{"formula": "orthorhombic ordered MoTa0.5Nb0.5O4", "sg": "Cmm2", "xc": "r²SCAN", "remark": "doubtful: it includes the strain energy of another functional's geometry", "energy of mixing from MoTaO4 and MoNbO4 in the P-421m structure [meV/atom]": -1.306}